Simulation summary

We ran HSE06 hybrid DFT on MgCo₆P₄ (space group P6̄m2) and found that its density of states within about 0.4 eV of the Fermi level is 0.315 states/eV per atom. When W4SiSe7 (space group Cm) (far pair) is calculated with rMS-RPBEl (remark: doubtful: it includes the strain energy of another functional's geometry), the interaction energy of the pair (negative for attraction) is -0.060 eV. When Nb4AgSnC2 (space group P-6m2) is calculated with HISS, the density of states within about 0.2 eV of the Fermi level is 0.444 states/eV per atom. When Li₄SrAs₂ (space group R3̄m) is calculated with HISS, the calculated band gap is 1.8 eV. When a sheet of PdZrMoSe₆ (space group Cm) (thickness 1 layer) is calculated with r2SCAN+D3(BJ), the mean distance to the nearest neighbour is 2.525 Å, the height between the outermost atoms is 3.922 Å, the lattice constant a is 3.392 Å and the lattice constant b is 18.97 Å. When RuCoNiCu₂Al₅ (space group Amm2) is calculated with r2SCAN meta-GGA, the density is 6.409 g/cm³, the mean distance to the nearest neighbour is 2.509 Å, the lattice constant a is 2.990 Å, the lattice constant b is 4.074 Å, the lattice constant c is 20.45 Å and the mean distance from Ni to its 8 nearest neighbours is 2.519 Å. When UNi₄Zn (space group F4̄3m) is calculated with r2SCAN+SOC, the density of states within about 0.4 eV of the Fermi level is 1.207 states/eV per atom. When neutral V_{W} (site 2 of 3) in ordered TaW₂.₅Mo₀.₅ (space group Pbam) (supercell of 32 atoms) is calculated with r2SCAN meta-GGA, the density of states within about 0.4 eV of the Fermi level is 0.526 states/eV per atom. When LaPdAl₁₁ (space group P1̄) is calculated with DFT-LDA, the density of states within about 0.4 eV of the Fermi level is 0.434 states/eV per atom. We ran BLYP on the AgInHfS₃ (110) surface (space group Cmcm) (7.0 Å thick) and found that its electron affinity is 3.8 eV. When a (110) film of ZrAuZn₂ (around 9 angstroms thick, outermost zinc swapped out for silver) is calculated with r2SCAN meta-GGA, the work function is 4.3 eV. When ordered Zn₂Si₀.₅Ge₀.₅O₄ (space group I4̄) is calculated with DD-PBE0, the calculated band gap is 5.2 eV. When Li_{W} (12-fold site) in A15 W (1 of 32 replaced) is calculated with v2-sregTM, the density of states within about 0.4 eV of the Fermi level is 0.456 states/eV per atom. When ordered Sc₀.₅Al₀.₂₅In₀.₂₅N (space group Pm) is calculated with PET-OMAD-S (machine-learned potential), the shear modulus (Hill average) is 49.70 GPa, the Young's modulus (Hill average) is 134.0 GPa, the highest zone-centre vibration of the computed cell is 650.8 cm⁻¹, the energy of mixing from ScInN2 and ScAlN2 in the Pmc21 structure is 39.13 meV/atom, the Poisson's ratio (Hill average) is 0.348 and the longitudinal speed of sound in a polycrystal is 6.923 km/s. We ran WC on GaAl₂P₂Sb (space group I4̄m2) and found that its hole mass (harmonic mean over directions) is 0.223 m_e. We ran r2SCAN meta-GGA on neutral Se_{Mo} (site 2 of 3) in ordered MoS₁.₅Se₀.₅ (space group P6̄m2) (supercell of 36 atoms) and found that its calculated gap between filled and empty levels is 0.000 eV. We ran r2SCAN meta-GGA on the (010) surface of VCo5 (space group Cmmm) (10.5 Å film) (remark: doubtful) and found that its magnetic moment is 1.0 μB per atom. We ran rVV10 on a sheet of GeS (space group P3m1) (5 layers) and found that its cleavage energy is 0.6 J/m². We ran MACE-MPA-0 (machine-learned potential) on the (10-10) surface of Mn5Ni (space group P-62m) (7.4 Å film) and found that its surface energy is 2.4 J/m². We ran r2SCAN meta-GGA on CoCu₅ (space group Pm) and found that its density of states within about 0.4 eV of the Fermi level is 0.478 states/eV per atom, its spin polarisation near the Fermi level is -35.51 %, its shear modulus (Hill average) is 54.09 GPa, its Young's modulus (Hill average) is 146.2 GPa, its largest spin moment on one atom is 1.886 μB and its Poisson's ratio (Hill average) is 0.351. When the CaZnIn (101̄0) surface (space group P6̄2m) (12.6 Å thick) is calculated with r2SCAN meta-GGA, the surface energy is 0.8 J/m². When the Ca₅Ag₄Zn (110) surface (space group P4/mmm) (5.2 Å thick) is calculated with DFT (PBEsol), the surface energy is 0.7 J/m². When Ge_{Sn} (site 2 of 3) in La₂Pt₃AgSn₄ (space group P4̄m2) (1 of 16 replaced) is calculated with r2SCAN meta-GGA, the substitution energy is 0.1 eV. We ran PET-OMat-S+D3(BJ) (machine-learned potential) on Ag2CdSnTeS2Se (space group Cm) and found that its bulk modulus is 48 GPa. We ran r2SCAN meta-GGA on a neutral Ga-on-Sc antisite in Sc3GaO (space group Pm-3m) (40-atom cell) and found that its mean outward shift of the defect site's first shell of neighbours is 0.116 Å and its largest shift of a host atom is 0.132 Å. We ran vdW-DF-C09 on La₂Ni₂Ga (space group C2/c) and found that its calculated band gap is 0.0 eV. When Ru_{Co} in full-Heusler TiCo₂Ga (1 of 16 replaced) is calculated with DFT (PBEsol), the lattice constant a is 5.772 Å, the mean distance from the doped site to its 8 nearest neighbours is 2.539 Å and the change in volume per atom is 0.998 %. When Pd₃PtSi₄ (space group Pm) is calculated with MACE-MPA-0 (machine-learned potential), the transverse speed of sound in a polycrystal is 2.665 km/s and the elastic Debye temperature is 361.6 K. When the Pb₂CdSe₂Te (010) surface (space group Immm) (12.1 Å thick) is calculated with DFT (PBEsol), the ionization energy is 4.3 eV. When RhCoAl₂ (space group Fm3̄m) is calculated with SevenNet-l3i5 (machine-learned potential) (remark: without LO-TO splitting), the highest zone-center phonon is 298 cm⁻¹. We ran DFT (PBEsol) on a (11-20) film of W2C (about 10 Å thick, with Nb for the outermost W) and found that its calculated band gap is 0.0 eV. We ran r2SCAN meta-GGA on Ca₄YSe₅ (space group I4/mmm) and found that its volume is 25 Å³ per atom.